When rhombohedral lead titanate in R-3c, #167 is calculated with DFT-r2SCAN, the shear modulus of elasticity is 88.2 GPa, the Young's modulus (Y) is 229 GPa, the Poisson ratio is 0.30, the ρ is 8.26 g/cm³, the bulk modulus B is 192 GPa and the AU is 0.26. Measurements on PbTiO3 (P4mm) find a Young's modulus of 81 GPa (298 K), a density of 7.9 g/cm³ (single crystal) and a bulk modulus of 81.56 GPa. Measurements on PbTiO3 (perovskite, P4mm) find a Poisson's ratio of 0.2 (ceramic, approximate). When MnTeO4 in P2/c is calculated with r2SCAN+U, the magnetic moment per atom is 0.00 μB per atom. When cubic In5La3S12 in Ia-3d, #230 is calculated with r2SCAN+rVV10, the B/G ratio is 2.81, the longitudinal sound velocity vL is 4.77 km/s, the shear sound velocity is 2.34 km/s, the average sound velocity is 2.63 km/s, the Debye temperature TD is 268 K and the amorphous limit of the lattice thermal conductivity is 0.62 W/m-K. When monoclinic AcS3Sb in P21/m, #11 is calculated with DFT-HSE06, the calculated bandgap is 2.54 eV. When monoclinic silver dichromate in C2/m, #12 is calculated with DFT-HSE06, the calculated direct band gap is 2.14 eV and the calculated Eg (with SOC) is 1.98 eV. We ran DFT-r2SCAN on monoclinic B10Ba3Br2O17 in C2/c, #15 and found that its avg. Bader charge (Ba) is 1.68 e, its avg. Bader charge (B) is 2.44 e, its avg. Bader charge (O) is -1.64 e and its avg. Bader charge (Br) is -0.78 e. We ran DFT-r2SCAN on monoclinic Hf2N2O in C2/c, #15 and found that its energy offset between the first and second valence bands is 0.00 eV. When trigonal As2BeNa2Sn in P3m1, #156 is calculated with DFT-r2SCAN, the Eg (r2SCAN, no SOC) is 0.87 eV. We ran DFT-r2SCAN on MgZr4Zn in P4/mmm and found that its elastic stiffness C11 is 124 GPa, its elastic stiffness C12 is 40.6 GPa, its elastic stiffness C13 is 71.2 GPa, its elastic stiffness C33 is 95.9 GPa, its elastic stiffness C44 is 65.4 GPa and its elastic stiffness C66 is 28.1 GPa. We ran DFT-r2SCAN on V4MoFe3 in Pmmm and found that its ratio of absorption cross-section to particle volume for a small sphere suspended in water at wavelengths of 400 to 700 nm is 9.6 μm²/μm³ and its ratio of absorption cross-section to particle volume for a small sphere suspended in water at wavelengths of 700 to 1350 nm is 4.6 μm²/μm³. When triclinic Fr2Np3O14Te2 in P-1, #2 is calculated with r2SCAN shifted to the HSE06 gap, the refractive index at 589 nm at 6° to the c axis is 1.83, the real part of the refractive index at 589 nm with the electric field 44° off the b axis is 1.87 and the n (λ = 589 nm, E at 27° to a) is 1.92. We ran DFT-r2SCAN on tetragonal PdTiZn in P4/nmm, #129 and found that its ratio of absorption cross-section to particle volume for a small sphere suspended in water at wavelengths of 400 to 700 nm is 14 μm²/μm³ and its ratio of absorption cross-section to particle volume for a small sphere suspended in water at wavelengths of 700 to 1350 nm is 4.7 μm²/μm³. We ran r2SCAN + spin-orbit coupling on C19H20Ru in P-1 and found that its r²SCAN bandgap including SOC is 2.34 eV. We ran DFT-r2SCAN on hexagonal GaGe2Hf3Ir3 in P-62m, #189 and found that its mean atomic volume is 16.4 Å³/atom. When orthorhombic Pt14RhSb in Cmmm, #65 is calculated with DFT-r2SCAN, the first-neighbor distance r(Pt–Pt) is 2.71 Å and the nearest-neighbour bond length d(Rh–Sb) is 2.72 Å. We ran r2SCAN+rVV10 on monoclinic AgAuCs4I2 in P2/m, #10 and found that its energy above hull (E_hull) is 119 meV/atom, its cohesive energy of the solid is 2.49 eV atom⁻¹, its ρ is 4.30 g/cm³ and its formation energy with SOC is -0.843 eV atom⁻¹. We ran DFT-r2SCAN on tetragonal Ta2Tc3Zr in P4/mmm, #123 and found that its imaginary dielectric function ε2 (interband only) at 3 eV is 31 and its imaginary dielectric function ε2 (interband only) at 5 eV is 17. When orthorhombic Au3Sr in Pnma, #62 is calculated with DFT-r2SCAN, the avg. Bader charge (Sr) is 1.47 e and the avg. Bader charge (Au) is -0.49 e. We ran r2SCAN+rVV10 on tetragonal Eu4OSb2 in I4/mmm, #139 and found that its R at λ = 450 nm is 35 %, its R at λ = 550 nm is 29 %, its R at λ = 633 nm is 27 % and its R at λ = 650 nm is 27 %. When monoclinic BaCuS3Y in P21/m, #11 is calculated with DFT-r2SCAN, the average atomic basin volume of barium from Bader analysis is 26.3 Å^3, the average atomic basin volume of yttrium from Bader analysis is 14.4 Å^3, the average atomic basin volume of copper from Bader analysis is 13.0 Å^3 and the average atomic basin volume of sulfur from Bader analysis is 30.0 Å^3. We ran DFT-r2SCAN on orthorhombic Ca2Ni3 in Cmce, #64 and found that its mean atomic volume is 17.7 Å³/atom. We ran DFT-HSE06 on monoclinic Cl6LiPa in C2/m, #12 and found that its calculated direct band gap is 4.10 eV, its calculated Eg (with SOC) is 3.92 eV and its calculated lowest direct energy gap with spin–orbit effects is 3.94 eV. We ran r2SCAN+U+rVV10 on triclinic F11OV3 in P-1, #2 and found that its magnetic moment per atom is 0.07 μB per atom. When tetragonal NPdTiV2 in P4/mmm, #123 is calculated with DFT-r2SCAN, the orbital-resolved DOS at EF for Ti 3d (eV⁻¹ per Ti atom) is 0.34, the orbital-resolved DOS at EF for V 3d (eV⁻¹ per V atom) is 0.58, the orbital-resolved DOS at EF for Pd 4d (eV⁻¹ per Pd atom) is 0.16 and the orbital-resolved DOS at EF for N 2p (eV⁻¹ per N atom) is 0.020.